Calculated properties

* amorphous oxide of In and Zn in the atomic ratio 2:1, In atom (neighbours O at 2.06, 2.17, 2.17, 2.22 and 2.23 Å; H at 1.92 Å; nearest metal In at 2.97 Å; 1.92 Å from the defect) at interstitial H (charge -1; as H on metal; nearest metals In at 1.9 Å, In at 2.0 Å, In at 2.2 Å, In at 3.0 Å and Zn at 3.3 Å): HSE06 on r2SCAN geometries (remark: such values missed their lab check, which had only other elements; a learned potential made the glass; usually not the lowest form at this charge; includes a lasting rearrangement of the glass) quadrupole coupling C_Q of ¹¹⁵In -194 MHz, field-gradient asymmetry η 0.32
* amorphous oxide of In and Zn in the atomic ratio 5:1, In atom (bonded to 5 O at 2.05 to 2.28 Å), no defects, quench #5: r2SCAN with semicore states (remark: such values missed their lab check, which had only other elements; a learned potential made the glass) quadrupole coupling C_Q of ¹¹⁵In -323 MHz